[a mean-field microkinetic model on optB88-vdW//rev-vdW-DF2 (worse than guessing on published processes)] thermal atomic layer deposition of Mo on Mo(321) from MoO2Cl2 and B2H6, with MoO2Cl2 dosed first, doses: 10 Pa for 2 s then 100 Pa for 10 s, with 5 s purges (remark: this model missed its lab check; every site acts as a step edge in the model; saturation is unsure, as dense layers rebuild the surface; no growth of Mo, with solid B favoured; that may be false, as this functional puts deposition too far uphill): net Mo growth per cycle at 300 °C = 0.00 atoms/nm², net Mo growth per cycle at 400 °C = 0.00 atoms/nm²